Ba₂CoO₄ (space group Pnma, #62) by r2SCAN+U and PBEsol+U → highest polar longitudinal frequency 726 cm-1
KCuZnF6 (space group Imma) by r2SCAN meta-GGA (remark: has imaginary modes) → most imaginary phonon frequency -55 cm-1, highest phonon frequency 586 cm-1, highest longitudinal phonon frequency at gamma 580 cm-1
LaGa2 (space group P6/mmm) by r2SCAN meta-GGA (remark: without LO-TO splitting) → highest zone-center phonon 246 cm⁻¹
Cu₂HfS₃ (space group P2₁/m, #11), conduction-band electrons by r2SCAN+SOC (remark: The undoped crystal's own electrons and holes change the coefficient by 10 μV/K or more up to 10¹⁸ per cm³ at 600 K and up to 10¹⁹ at 900 K, and the second set's often at heavier doping and lower temperature too. Those values hang on the gap, and on giving electrons and holes the same relaxation time. r2SCAN usually makes a gap too narrow. HSE06 gives these bands a gap of 1.40 eV) → Seebeck coefficient at 900 K (doping 1e+18 per cm³) -78 μV/K, Seebeck coefficient at 900 K (doping 1e+19 per cm³) -396 μV/K, Seebeck coefficient at 900 K (doping 1e+20 per cm³) -302 μV/K, Seebeck coefficient at 900 K (doping 1e+21 per cm³) -104 μV/K